DFT results

r²SCAN run on SrIrIn (Pnma) finished: mean net atomic charge of Sr from Bader analysis = 1.32 e, mean net atomic charge of Ir from Bader analysis = -1.60 e, mean net atomic charge of In from Bader analysis = 0.27 e
r2SCAN+rVV10 run on Ca5GeBr12 (C2/m) finished: mean net atomic charge of Ca from Bader analysis = 1.56 e, mean net atomic charge of Ge from Bader analysis = 1.01 e, mean net atomic charge of Br from Bader analysis = -0.73 e
r2SCAN+rVV10 run on (SCl3)(ICl4) (P21/c) finished: mean net atomic charge of S from Bader analysis = 0.97 e, mean net atomic charge of I from Bader analysis = 1.16 e, mean net atomic charge of Cl from Bader analysis = -0.30 e
r2SCAN+rVV10 run on Ta3Pd3Te14 (P21/m) finished: mean net atomic charge of Pd from Bader analysis = -0.21 e, mean net atomic charge of Ta from Bader analysis = 1.40 e, mean net atomic charge of Te from Bader analysis = -0.26 e
r2SCAN+rVV10 run on LiTl2GeCl5 (Cmc21) finished: mean net atomic charge of Li from Bader analysis = 0.90 e, mean net atomic charge of Tl from Bader analysis = 0.75 e, mean net atomic charge of Ge from Bader analysis = 1.16 e, mean net atomic charge of Cl from Bader analysis = -0.71 e
r2SCAN+U run on CaFeO2I (C2/m) finished: mean net atomic charge of Ca from Bader analysis = 1.58 e, mean net atomic charge of Fe from Bader analysis = 1.84 e, mean net atomic charge of O from Bader analysis = -1.33 e, mean net atomic charge of I from Bader analysis = -0.77 e
r²SCAN run on NpHS (P-6m2) finished: mean net atomic charge of Np from Bader analysis = 1.81 e, mean net atomic charge of H from Bader analysis = -0.57 e, mean net atomic charge of S from Bader analysis = -1.24 e
r²SCAN run on Fe2Pd3Pt3 (Pmmm) finished: mean net atomic charge of Fe from Bader analysis = 0.96 e, mean net atomic charge of Pd from Bader analysis = -0.14 e, mean net atomic charge of Pt from Bader analysis = -0.50 e
r²SCAN run on La3NiPd (C2/m) finished: mean net atomic charge of La from Bader analysis = 0.95 e, mean net atomic charge of Ni from Bader analysis = -1.22 e, mean net atomic charge of Pd from Bader analysis = -1.62 e
r2SCAN+U run on Sr7Mn4O13 (P21/c) finished: mean net atomic charge of Sr from Bader analysis = 1.59 e, mean net atomic charge of Mn from Bader analysis = 1.63 e, mean net atomic charge of O from Bader analysis = -1.36 e
r²SCAN run on Rb2SrSnO4 (I-4) finished: mean net atomic charge of Rb from Bader analysis = 0.84 e, mean net atomic charge of Sr from Bader analysis = 1.58 e, mean net atomic charge of Sn from Bader analysis = 2.30 e, mean net atomic charge of O from Bader analysis = -1.39 e
r²SCAN run on Ag6Au5Sb (C2/m) finished: mean net atomic charge of Ag from Bader analysis = 0.13 e, mean net atomic charge of Au from Bader analysis = -0.25 e, mean net atomic charge of Sb from Bader analysis = 0.42 e
r2SCAN+rVV10 run on CsH2I3 (P-1) finished: mean net atomic charge of Cs from Bader analysis = 0.84 e, mean net atomic charge of H from Bader analysis = 0.04 e, mean net atomic charge of I from Bader analysis = -0.31 e
r²SCAN run on RbLi2(BH4)3 (P6222) finished: mean net atomic charge of Rb from Bader analysis = 0.88 e, mean net atomic charge of Li from Bader analysis = 0.91 e, mean net atomic charge of B from Bader analysis = 1.78 e, mean net atomic charge of H from Bader analysis = -0.67 e
r²SCAN run on Y3Pt4Ga4 (Immm) finished: mean net atomic charge of Y from Bader analysis = 1.79 e, mean net atomic charge of Pt from Bader analysis = -1.65 e, mean net atomic charge of Ga from Bader analysis = 0.30 e
r²SCAN run on NaLi3MnH6 (R-3m) finished: mean net atomic charge of Na from Bader analysis = 0.86 e, mean net atomic charge of Li from Bader analysis = 0.87 e, mean net atomic charge of Mn from Bader analysis = 0.49 e, mean net atomic charge of H from Bader analysis = -0.66 e
r²SCAN run on TlCuMnS3 (P21/m) finished: mean net atomic charge of Tl from Bader analysis = 0.66 e, mean net atomic charge of Cu from Bader analysis = 0.52 e, mean net atomic charge of Mn from Bader analysis = 1.34 e, mean net atomic charge of S from Bader analysis = -0.84 e
r²SCAN run on LiGa(PO4)F (P-1) finished: mean net atomic charge of Li from Bader analysis = 0.92 e, mean net atomic charge of Ga from Bader analysis = 2.16 e, mean net atomic charge of P from Bader analysis = 3.89 e, mean net atomic charge of O from Bader analysis = -1.54 e, mean net atomic charge of F from Bader analysis = -0.80 e
r²SCAN run on Y2Rh3GaSi4 (P-4m2) finished: mean net atomic charge of Y from Bader analysis = 1.76 e, mean net atomic charge of Rh from Bader analysis = -1.53 e, mean net atomic charge of Ga from Bader analysis = 0.10 e, mean net atomic charge of Si from Bader analysis = 0.24 e
r²SCAN run on LaScZrIr2 (I-4m2) finished: mean net atomic charge of La from Bader analysis = 1.50 e, mean net atomic charge of Sc from Bader analysis = 1.46 e, mean net atomic charge of Zr from Bader analysis = 1.37 e, mean net atomic charge of Ir from Bader analysis = -2.17 e
r²SCAN run on Sr2Pt4CuP3 (P-4m2) finished: mean net atomic charge of Sr from Bader analysis = 1.42 e, mean net atomic charge of Pt from Bader analysis = -0.62 e, mean net atomic charge of Cu from Bader analysis = 0.19 e, mean net atomic charge of P from Bader analysis = -0.18 e
r²SCAN run on Fe3PdP2 (Pmc21) finished: mean net atomic charge of Fe from Bader analysis = 0.45 e, mean net atomic charge of Pd from Bader analysis = -0.09 e, mean net atomic charge of P from Bader analysis = -0.63 e
r2SCAN+U run on Na2Ni(CO3)(SO4) (P21/m) finished: mean net atomic charge of Na from Bader analysis = 0.90 e, mean net atomic charge of Ni from Bader analysis = 1.38 e, mean net atomic charge of C from Bader analysis = 2.37 e, mean net atomic charge of S from Bader analysis = 4.08 e, mean net atomic charge of O from Bader analysis = -1.38 e
r²SCAN run on CsAuTl (P21/c) finished: mean net atomic charge of Cs from Bader analysis = 0.72 e, mean net atomic charge of Au from Bader analysis = -0.76 e, mean net atomic charge of Tl from Bader analysis = 0.04 e
r2SCAN+rVV10 run on K2LiCdBr5 (Cmc21) finished: mean net atomic charge of K from Bader analysis = 0.85 e, mean net atomic charge of Li from Bader analysis = 0.89 e, mean net atomic charge of Cd from Bader analysis = 1.09 e, mean net atomic charge of Br from Bader analysis = -0.73 e
r²SCAN run on Pd8AsTe2 (C2/m) finished: mean net atomic charge of Pd from Bader analysis = -0.10 e, mean net atomic charge of As from Bader analysis = 0.16 e, mean net atomic charge of Te from Bader analysis = 0.30 e
r²SCAN run on K2LiAsO4 (C2/m) finished: mean net atomic charge of K from Bader analysis = 0.86 e, mean net atomic charge of Li from Bader analysis = 0.90 e, mean net atomic charge of As from Bader analysis = 2.77 e, mean net atomic charge of O from Bader analysis = -1.34 e
r²SCAN run on Zn11InGa (C2/m) finished: mean net atomic charge of Zn from Bader analysis = -0.01 e, mean net atomic charge of In from Bader analysis = 0.25 e, mean net atomic charge of Ga from Bader analysis = -0.13 e
r²SCAN run on Hf2TiFe (Imm2) finished: mean net atomic charge of Hf from Bader analysis = 0.58 e, mean net atomic charge of Ti from Bader analysis = 0.65 e, mean net atomic charge of Fe from Bader analysis = -1.82 e
r²SCAN run on K8Au2OSe (Cmmm) finished: mean net atomic charge of K from Bader analysis = 0.69 e, mean net atomic charge of Au from Bader analysis = -1.20 e, mean net atomic charge of O from Bader analysis = -1.51 e, mean net atomic charge of Se from Bader analysis = -1.63 e
r²SCAN run on Cu3Si (Imm2) finished: mean net atomic charge of Cu from Bader analysis = -0.01 e, mean net atomic charge of Si from Bader analysis = 0.04 e
r2SCAN+U run on Sr4V3O10 (Immm) finished: mean net atomic charge of Sr from Bader analysis = 1.61 e, mean net atomic charge of V from Bader analysis = 2.19 e, mean net atomic charge of O from Bader analysis = -1.30 e